Calculated properties

GGA-PBE gives beta-Ge3N4 (P63/m) a bulk elastic modulus of 174 GPa. In experiments on Ge3N4 (P63/m), the bulk modulus is 218 GPa (β). HSE06@PBE predicts that a sheet of SnGe2S3Se3 (P31m) (1 layer) (remark: doubtful) has an electron affinity of 5.18 eV.